DFT results

compound	symmetry	system	theory	remark	result
Mg3PtPd2	P4/mmm	-	HSE06	-	electronic density of states near the Fermi level (within about 0.4 eV) 0.216 states/eV per atom
MgHg4O5	I4/m	on the lattice of MgCd4O5	PBEsol	without LO-TO splitting	maximum zone-center phonon frequency (no LO-TO splitting) 440 cm⁻¹
2H-ScCuO2	P63/mmc	+2% uniaxial strain along [0001]	LDA	-	orientationally averaged electronic relative permittivity ε_r,∞ 6.052; directionally averaged long-wavelength refractive index 2.460; birefringence Δn (n_e − n_o) -0.134
Zn4AlGa3P4O4	P1	-	HSE06	doubtful: it includes the strain energy of another functional's geometry	ZnGaPO–ZnAlPO mixing energy (Pca21 endmembers as reference) 0.259 meV atom⁻¹